Simulation summary

amorphous SiO2 with 4.1 OH per nm², band of the Si-O stretch of OH bonded to Si (mixed with the motion of the slab's own bonds; the 3rd highest in wavenumber of 3 such; one mode per cell) at the reacting site after the step O-H* + HfCl4 → O-HfCl3* + HCl, 1.5 nm² cell | GGA-PBEsol (remark: not checked against measurements; one small patch, and a learned potential made the glass; the product may have lower forms) | per-cell infrared absorption intensity for light polarized normal to the surface 2.0 km/mol